Computed values

monoclinic ZrO<sub>2</sub> in No. 14, complex formed by gallium at the zirconium position and nitrogen at the oxygen position, charge +2, on the O site with 3 Zr at 2.05 to 2.16 Å, atom: Zr with 6 O at 2.03 to 2.25 Å and 1 N at 2.43 Å, 2.2 Å from the defect
functional: PBEsol ΔSCF on r2SCAN geometries
remark: such values missed their lab check, which had only other elements
binding-energy shift of the Zr 3d photoemission peak from its position in the defect-free material: 0.28 eV

amorphous ZrO<sub>2</sub> film on amorphous Al<sub>2</sub>O<sub>3</sub>, Zr atom (bonded to 6 O at 2.06 to 2.26 Å; 2.4 Å from the defect's centre; 4.7 Å into the amorphous ZrO2 from the interface) at an O vacancy (charge +2; 5.7 Å into the amorphous ZrO2 from the interface) in a stack
functional: HSE06 ΔSCF
remark: atoms' shifts narrowly missed their lab check; one small model of the interface; includes a wider rearrangement of the stack
zirconium 3d binding energy minus its average over the interior of the amorphous ZrO<sub>2</sub> lacking the defect: 0.47 eV

orthorhombic Hf0.5Zr0.5O2(100) on amorphous SiO2, Zr atom (bonded to 1 H at 1.88 Å and 8 O at 2.11 to 2.62 Å; bonded to the added H; 4.0 Å into the orthorhombic Hf0.5Zr0.5O2 from the interface) at interstitial H (charge -1; 4.2 Å into the orthorhombic Hf0.5Zr0.5O2 from the interface) in a stack
functional: HSE06 ΔSCF
remark: atoms' shifts narrowly missed their lab check; one small model of the interface; the alloy is an ordered stand-in
Zr 3d CLS referenced to the mean line inside the orthorhombic Hf<sub>0.5</sub>Zr<sub>0.5</sub>O<sub>2</sub> without the defect: -0.48 eV